Simulation summary

In experiments on unstrained NiZn (L1_0, P4/mmm), a = 2.76, c = 3.22 Å (small primitive tetragonal cell). Within DFT-PBE, L10 NiZn (space group P4/mmm) (+2% biaxial strain in the (001) plane) is found to have a lattice constant a of 2.765 Å, a lattice constant c of 3.184 Å, a density of 8.461 g/cm³, a mean distance to the nearest neighbour of 2.522 Å, a shortest distance from Ni to its first shell of neighbours of 2.522 Å and a longest distance from Ni to its first shell of neighbours of 2.765 Å.

Within DFT-PBE, ordered Ge1.5Si1.5N4 (space group R3) (-0.5% uniaxial strain along [0001]) is found to have an electron effective mass of 0.34 electron masses.